The point defect I_Se (site 2 of 3) in Sn3HfS5Se3 (Cm, monoclinic) (1 of 6 replaced) was studied in PET-OMat-S (machine-learned potential), where its substitution energy equals -0.07 eV.

The point defect Ni_In in rocksalt InP (Fm-3m, cubic) (1 of 16 replaced) was studied in N12, where its substitution energy equals -0.16 eV.